When spinel CdIn2Se4 (temperature: 600, bands: hse06, carriers: holes, doping: 19) is calculated with phonons at Γ and the response to a field (r2SCAN+rVV10), the ε_static as supplied to AMSET is 14.2 and the polar phonon effective energy ħω_eff is 26 meV.
We ran phonons at Γ and the response to a field (r2SCAN+rVV10) on FeInGa2 (P2_1/c) (temperature: 300, bands: hse06, carriers: holes, doping: 19) and found that its ε_static as supplied to AMSET is 40.0 and its polar phonon effective energy ħω_eff is 33 meV.
We ran phonons at Γ and the response to a field (r2SCAN+rVV10) on ordered Mg0.25Hg0.25Zn0.5Se (I-42m) and found that its ε_static as supplied to AMSET is 10.7 and its polar phonon effective energy ħω_eff is 21 meV.
When CdSbP (P4_12_12) (temperature: 600, bands: hse06, carriers: electrons, doping: 19) is calculated with phonons at Γ and the response to a field (r2SCAN), the ε_static as supplied to AMSET is 13.3 and the polar phonon effective energy ħω_eff is 17 meV.
We ran phonons at Γ and the response to a field (r2SCAN) on Tl2CdSiTe4 (I-42m) (temperature: 600, bands: hse06, carriers: electrons, doping: 19) and found that its ε_static as supplied to AMSET is 27.5 and its polar phonon effective energy ħω_eff is 8 meV.
We ran phonons at Γ and the response to a field (r2SCAN) on K3AuO (Pm-3m) (temperature: 900, bands: hse06, carriers: holes, doping: 19) and found that its ε_static as supplied to AMSET is 12.3 and its polar phonon effective energy ħω_eff is 23 meV.
When CsBiSb (C2/m) (temperature: 600, bands: hse06, carriers: holes, doping: 19) is calculated with phonons at Γ and the response to a field (r2SCAN+rVV10), the ε_static as supplied to AMSET is 12.7 and the polar phonon effective energy ħω_eff is 7 meV.
When Ba3MgTe2S3 (P2_1) is calculated with phonons at Γ and the response to a field (r2SCAN+rVV10), the ε_static as supplied to AMSET is 17.2 and the polar phonon effective energy ħω_eff is 20 meV.
We ran phonons at Γ and the response to a field (r2SCAN+rVV10) on AgCd2InS4 (Cm) and found that its ε_static as supplied to AMSET is 9.7 and its polar phonon effective energy ħω_eff is 29 meV.
We ran phonons at Γ and the response to a field (r2SCAN+rVV10) on Li5SrMgBi3 (R3m) (temperature: 600, bands: hse06, carriers: electrons, doping: 19) and found that its ε_static as supplied to AMSET is 20.9 and its polar phonon effective energy ħω_eff is 24 meV.
When InGaN2 (I-42d) (temperature: 300, bands: hse06, carriers: holes, doping: 19) is calculated with phonons at Γ and the response to a field (r2SCAN+rVV10), the ε_static as supplied to AMSET is 11.9 and the polar phonon effective energy ħω_eff is 77 meV.
When MgCd2Sb6 (F222) (temperature: 600, bands: hse06, carriers: electrons, doping: 19) is calculated with phonons at Γ and the response to a field (r2SCAN+rVV10), the ε_static as supplied to AMSET is 22.0 and the polar phonon effective energy ħω_eff is 11 meV.